Computed values

r2SCAN+U run on U6O11 (space group Cm, no. 8) finished: electron m* (∥ b) = 3.4 m₀, effective electron mass at 19° to the a direction = 14 m₀, conduction-band effective mass at 19° from the normal to the (001) plane = 20 m₀
r2SCAN+rVV10 run on magnesium iodide (space group R-3m, no. 166) finished: conduction-band effective mass parallel to the ab plane = 0.39 m₀, c-axis electron effective mass = 0.56 m₀
r2SCAN meta-GGA run on Ga2AuCuSe4 (space group I-4, no. 82) finished: conduction-band effective mass parallel to the ab plane = 0.052 m₀, c-axis electron effective mass = 0.041 m₀
r2SCAN meta-GGA run on zinc dichromate (space group P21, no. 4) finished: electron effective mass at 18° from the normal to the bc plane = 4.2 m₀, electron m* (∥ b) = 6.6 m₀, effective electron mass at 18° to the c direction = 11 m₀